Calculated properties

optB88-vdW run on hexagonal TaMoN2 (#187) finished: density of states within about 0.2 eV of the Fermi energy = 0.378 states/eV per atom
DFT (r2SCAN) run on FeIr2Rh (I-4m2), (100) surface, 7.5 Å film finished: density of states within about 0.2 eV of the Fermi energy = 0.974 states/eV per atom, spin polarization near the Fermi level = -5.07 %, maximum spin magnetic moment on a single atom = 3.341 μ_B
MS-B86bl run on In3Se2S2 (C2/m) finished: density of states within about 0.2 eV of the Fermi energy = 0.186 states/eV per atom
r2SCAN+SOC run on monoclinic ZrTe3 (zirconium tritelluride) (#11), two-dimensional crystal, 3 layers finished: density of states within about 0.2 eV of the Fermi energy = 0.260 states/eV per atom
v2-sregTM run on orthorhombic PtPd5GeSi2 (#38), (010) surface plane, 22.3 Å film finished: density of states within about 0.2 eV of the Fermi energy = 0.218 states/eV per atom
DFT (LDA) run on monoclinic ZrNbTe4 (#12) finished: density of states within about 0.2 eV of the Fermi energy = 0.594 states/eV per atom
DFT (LDA) run on orthorhombic BaNi2Si (#59), (100) surface plane, 10.0 Å film finished: density of states within about 0.2 eV of the Fermi energy = 0.620 states/eV per atom
DFT-PBEsol run on MnP-type platinum monosilicide finished: density of states within about 0.2 eV of the Fermi energy = 0.235 states/eV per atom
BLYP run on tetragonal MoCo3Al2 (#123), (101) surface plane, 10.5 Å film finished: density of states within about 0.2 eV of the Fermi energy = 0.777 states/eV per atom
hybrid DFT (HSE06) run on orthorhombic Zr2ZnAl (#38), (010) surface plane, 6.7 Å film finished: density of states within about 0.2 eV of the Fermi energy = 0.608 states/eV per atom
HISS run on tetragonal Co2Pt (#139), (110) surface plane, 9.3 Å film finished: density of states within about 0.2 eV of the Fermi energy = 0.248 states/eV per atom, spin polarization near the Fermi level = 17.43 %
hybrid DFT (HSE06) run on Pd6Cu5Ge, (010)-oriented slab, about 13 Å thick (on the ordered crystal's own axes) finished: density of states within about 0.2 eV of the Fermi energy = 0.210 states/eV per atom
hybrid DFT (HSE06) run on tetragonal Co8Ga (#139) finished: density of states within about 0.2 eV of the Fermi energy = 0.391 states/eV per atom, spin polarization near the Fermi level = -43.93 %, maximum spin magnetic moment on a single atom = 1.880 μ_B
DFT-PBEsol run on trigonal Pt2PdSn6 (#164) finished: density of states within about 0.2 eV of the Fermi energy = 0.349 states/eV per atom
DFT-PBEsol run on Ti3Ga (Pmmn), (100) surface, 4.6 Å film finished: density of states within about 0.2 eV of the Fermi energy = 1.673 states/eV per atom
vdW-DF-C09 run on tetragonal Ir4CuAl5 (#123), (101) surface plane, 8.8 Å film finished: density of states within about 0.2 eV of the Fermi energy = 0.460 states/eV per atom
BLYP run on TaNb2W2Mo, (100) film, about 10 Å thick (on the ordered crystal's own axes), with Co for the outermost Mo finished: density of states within about 0.2 eV of the Fermi energy = 1.073 states/eV per atom, spin polarization near the Fermi level = -9.24 %, maximum spin magnetic moment on a single atom = 0.941 μ_B
SG4 run on tetragonal Sc2MoGa5 (#107), (100) surface plane, 15.3 Å film finished: density of states within about 0.2 eV of the Fermi energy = 0.531 states/eV per atom
DFT-PBEsol run on hexagonal Cu3Sn2Bi (#194), (10-10) surface plane, 7.3 Å film finished: density of states within about 0.2 eV of the Fermi energy = 0.425 states/eV per atom
HSEsol+SOC run on Ca3IrAl3Si2, (10-10)-oriented slab, about 12 Å thick (on the ordered crystal's own axes), with Sr for the outermost Ca finished: density of states within about 0.2 eV of the Fermi energy = 0.438 states/eV per atom
DFT (r2SCAN) run on Nb2MoZn (P4/mmm), (110) surface, 6.9 Å film finished: density of states within about 0.2 eV of the Fermi energy = 0.891 states/eV per atom
v2-sregTM run on monoclinic TaWO4 (#8), two-dimensional crystal, 2 layers finished: density of states within about 0.2 eV of the Fermi energy = 0.341 states/eV per atom
hybrid DFT (HSE06) run on hexagonal UB2 (uranium diboride) (#191), (10-11) surface plane, 11.0 Å film finished: density of states within about 0.2 eV of the Fermi energy = 0.501 states/eV per atom
DFT-PBEsol run on orthorhombic MnAl (manganese aluminum) (#51), (100) surface plane, 21.3 Å film finished: density of states within about 0.2 eV of the Fermi energy = 0.681 states/eV per atom, spin polarization near the Fermi level = -34.26 %, maximum spin magnetic moment on a single atom = 2.737 μ_B